Computed values

| Crystal | Space group | System | Functional | Remark | Result |
|---|---|---|---|---|---|
| reaction SiHI* → SiI* + H* on Ru/Si-terminated CsCl-type RuSi(110) | - | - | harmonic transition-state theory on optB88-vdW//rev-vdW-DF2 | the same calculation in rev-vdW-DF2 missed its lab check on barriers | base-10 logarithm of the forward reaction rate constant in s⁻¹ at 200 °C 9.4; base-10 logarithm of the forward reaction rate constant in s⁻¹ at 300 °C 10.1; base-10 logarithm of the forward reaction rate constant in s⁻¹ at 400 °C 10.6; log₁₀(k_−1/s⁻¹), reverse step, per site with θ = 1 for each reacting adsorbate, T = 300 °C 10.3 |
| cleavage of the POBr–Br bond in gas-phase POBr₂ | - | - | PBE0-D3(BJ)//ωB97X-D3(BJ) | not checked against measurements | BDE(0 K) 1.33 eV |
| O at the coincidence interface of Rh(111) with β-Si3N4(0001) | - | one solute atom per 1.56 nm², matched at 25:3 surface cells, rotated by 30°, Si3N4 strained by 2% and 2% | DFT-PBEsol | the same calculation in r2SCAN missed its lab check; an idealized interface, with no sites tried inside the Si3N4; includes a transfer of charge that parted faces wouldn't have | Rice-Wang change in work of separation per solute atom, solute on the Si₃N₄ fracture surface (negative if embrittling) 0.16 eV |
| gas-phase dissociation Mo(Me-amd)2 → Mo(Me-amd) + Me-amd | - | Me-amd: N,N'-dimethylacetamidinato | ωB97M-V//ωB97X-D3(BJ) | not checked against measurements | BDE(0 K) 4.81 eV |
| cyclo[CH(O)CH₂CH₂CHCHCH₂CH₂CH]* + O* → cyclo[CCH₂CH₂CH(O)CHCH₂CH₂CH]* + OH* on Rh(111) | - | - | RPBE//rev-vdW-DF2 | not checked against measurements | reaction energy with each species adsorbed separately 0.05 eV |
| polar orthorhombic Hf₀.₅Zr₀.₅O₂ (space group 29) with cation-site Mg at 3.12% and compensating O vacancies on 1.56% of the O sublattice | - | (111) film, -2% epitaxial strain, one Zr₁₆Hf₁₅MgO₆₃ SQS supercell | DFT-r2SCAN | not checked against measurements | lattice constant a 5.211 Å; b-axis lattice parameter 5.024 Å; unit-cell parameter c 5.057 Å |
| Ru (0001), bare | - | reaction HfCl4 → HfCl3* + Cl* at a full inhibitor layer of benzaldehyde (bound by benzaldehyde → C7H5O* + ½ H2; 2.5 per nm²), less one molecule per cell,, 1.57 nm² slab cell, gas phase at 10 Pa | transition-state theory on rev-vdW-DF2//r²SCAN+rVV10 | not checked against measurements; an unconfirmed saddle; other bonds change too; the inhibitors move aside, over an unknown barrier; with estimated vibrations | log10 of the back-reaction rate constant in s⁻¹ at 250 °C 2.4 |
| missing oxygen atom in the amorphous Ga₂O₃ network | - | mean over sites, Fermi level at the conduction band minimum, against ½O₂ | HISS | a learned potential made the glass; not checked against measurements | defect formation energy, q = +2 6.17 eV; defect formation energy, q = 0 4.30 eV |
| OH-terminated amorphous InGaZnO₄ (6.9 OH nm⁻²) | - | reaction HfCl4 → HfCl3* + Cl*, surface cell area 1.16 nm² | r²SCAN+rVV10 | this method missed its lab check on barriers; a lower path may exist; an unconfirmed saddle; includes a rearrangement of the surface; one patch of a glass that a learned potential made; other bonds change too; the adsorbed molecule has a nearly broken bond; the slab has a lower form | activation barrier relative to the adsorbed state 1.49 eV |
| diamond cubic Si | Fd-3m | C on Si's site next to Pt on Si's site, charge -1, spin 1/2, about Cs symmetry, nucleus: C with 3 Si at 1.93 Å and 1 Pt at 2.19 Å, part of the defect, 2.19 Å from the atom with the most spin | DFT-HSE06 | - | A(¹³C) principal value (smallest in magnitude) -1.18 MHz; intermediate-magnitude principal value of the ¹³C hyperfine tensor -7.78 MHz; principal ¹³C hyperfine coupling constant of largest magnitude -8.67 MHz; core-polarization contribution to the ¹³C isotropic hyperfine coupling constant -1.11 MHz |
| yttrium and niobium co-doped Hf₀.₅Zr₀.₅O₂, monoclinic P21/c polymorph, 12.5% and 12.5% of cation sites respectively | - | unstressed, disorder represented by a single Hf₁₂Zr₁₂Y₄Nb₄O₆₄ quasirandom cell | r²SCAN+rVV10 | not checked against measurements | mean optical dielectric constant 4.86 |
| Al + I system (two neutral atoms in free space) | - | lowest-energy state found, classical scattering from the repulsive branch, I incident on Al at rest, as a function of laboratory energy | scalar-relativistic r²SCAN | not checked against measurements | Sn(E = 570 eV) 693 eV Å²; Sn(E = 1711 eV) 1200 eV Å²; Sn(E = 5703 eV) 2030 eV Å²; Sn(E = 17110 eV) 2860 eV Å² |
| amorphous InGaZnO_x (In/Ga/Zn molar ratio 1/1/4) | - | O atom (bonded to 1 Ga and 3 Zn at 1.84 to 2.22 Å), non-defective cell, melt-quench realization 2 | LAK on r²SCAN geometries | such values missed their lab check; a learned potential made the glass | ¹⁷O NMR quadrupolar coupling parameter C_Q -3.27 MHz |
| gaseous HfCp2Br2⁻ | - | doublet, anion of: dibromobis(cyclopentadienyl)hafnium | ωB97X-D3(BJ) | - | Hf Hirshfeld charge 0.39 e; Hirshfeld group charge q(Cp) per ligand -0.32 e; net charge on each Br atom from Hirshfeld population analysis -0.38 e; Hirshfeld atomic spin population of hafnium 0.55; Hirshfeld spin population on each cyclopentadienyl ligand 0.17; spin population (Hirshfeld) of each bromine atom 0.05 |
| MgO | Fm3̄m | O knock-on, PKA coordinated by 6 Mg, 184-atom supercell, 0 K, recoil about 3° off [110] and 44° from the direction to a bonded neighbor, impact parameter 0.2 Å with the O atom 3.0 Å ahead, single trajectory, PKA energy 20.6 eV | RPBE on r²SCAN geometries | not checked against measurements | trajectory's peak potential energy above that of the defect-free crystal 16.05 eV |
| OH-terminated amorphous Al₂O₃ (7.2 OH nm⁻²) | - | SnCl4 adsorbed, surface cell area 1.11 nm² | transition-state theory on optB88-vdW//r²SCAN+rVV10 | not checked against measurements; one patch of a glass that a learned potential made; the slab has a lower form | activation energy for molecular desorption from the Arrhenius equation at 250 °C 1.38 eV; log10 of the first-order rate constant for molecular desorption in s⁻¹ at 150 °C 1.3; log10 of the first-order rate constant for molecular desorption in s⁻¹ at 250 °C 4.4; log10 of the first-order rate constant for molecular desorption in s⁻¹ at 350 °C 6.6; log10 of the first-order rate constant for molecular desorption in s⁻¹ at 450 °C 8.1 |
| cyclo[CH(SiCl3)CHCHCHCH] adsorbed on Si-terminated IrSi(011) (axes b < a < c) | - | - | RPBE//rev-vdW-DF2 | the same calculation in rev-vdW-DF2 missed its lab check | Ead (negative = bound) -0.51 eV; E_form using HCl, SiH₄, CH₄ and H₂ gases as references 4.01 eV |
| W (110), bare | - | reaction HfCp(NMe2)3 → C11H22HfN3* + H* (by C-H scission; HfCp(NMe2)3 = (cyclopentadienyl)tris(dimethylamido)hafnium) at a full inhibitor layer of butyl(dimethylamino)dimethylsilane (bound by SiMe2(nBu)(NMe2) → SiC8H20N* + ½ H2; 2.0 per nm²), 1.48 nm² slab cell, gas phase at 10 Pa | transition-state theory on optB88-vdW//r²SCAN+rVV10 | not checked against measurements; a product has no bond to the surface, and might desorb; with estimated vibrations | log10 of the back-reaction rate constant in s⁻¹ at 250 °C 5.8 |
| polar orthorhombic (Pca21) HfO2 with Sc on 6.25% of the cation sites and compensating vacancies on 1.56% of the O sites | - | (001) film at -2% biaxial strain, one quasi-random Hf30Sc2O63 cell | r²SCAN+rVV10 | not checked against measurements | lattice constant a 5.120 Å; b-axis lattice parameter 4.918 Å; unit-cell parameter c 5.122 Å |
| COH* on Al/Sc-terminated Al₃Sc(111) | - | - | rev-vdW-DF2 | - | total net Bader charge summed over the adsorbate atoms -1.74 e; ΔΦ (after minus before adsorption) at one adsorbate per 1.16 nm² -0.11 eV; maximum harmonic vibrational wavenumber of the adsorbate 3549 1/cm |
| gaseous Mo(C2H4)(CO)2 | - | name: dicarbonyl(ethylene)molybdenum | B2GP-PLYP-D3(BJ)//ωB97X-D3(BJ) | not checked against measurements; a ground state's spin is unsure | IE_ad 7.41 eV |
| bare Cu(111) | - | N atom (bonded to 2 H, and to 2 Cu of the surface) of intact adsorbed NH2, coverage 1.14 per nm² | PBEsol ΔSCF on r²SCAN+rVV10 geometries | - | binding energy Eb of the nitrogen 1s level with respect to the Fermi energy after calibration to one experimental line 397.65 eV |
| Heusler LiIrGa₂ | - | at the r2SCAN equilibrium geometry | r²SCAN + spin-orbit coupling + Boltzmann transport with a constant mean free path | the same calculation in r2SCAN missed its lab check | apparent Hall density at T = 295 K based on the magnitude of the average RH 14.3 ×10²² cm⁻³; μH(295 K) per nm of mean free path 0.502 cm²/Vs |
| the aqueous cleavage of the Ga-As bond of Ga(OH)2(H2O)-AsH2 (a cluster model of GaAs) by water (helped by NH3) | - | 3 further explicit waters, etchant at 1 mol/L, hydrolysis | r²SCAN-D4/SMD//B3LYP-D4 | this method missed its lab check; the change with temperature is unreliable; the metal has fewer neighbors than in many solids, so may react far more easily than its film; the metal may hold too few waters; ωB97M-V's barriers on metals are below measured ones | log10 of the pseudo-first-order Eyring rate constant per bond in s⁻¹ at 80 °C and 1 mol/L etchant 0.9 |